Computed values

Formula, Symmetry, Method, Result
BaSr2Ge3O9, P-1, r2SCAN meta-GGA, net magnetization 0.0 μB/atom
Sc₂WOs₃, "P6₃/mmc, hexagonal", linear response in r2SCAN, e-ph coupling parameter λ from the r²SCAN meta-GGA 0.93
NiIrO₄, "P2/c, monoclinic", r2SCAN meta-GGA, formation energy per atom -0.9 eV/atom
InTi₅N₄, "P6₃/mmc, hexagonal", r2SCAN meta-GGA, formation energy per atom -1.6 eV/atom